hybrid DFT (HSE06) gives Rb2AgTlI4 (P2/m) a mean distance from the Ag site to its 6 nearest neighbours of 3.335 Å.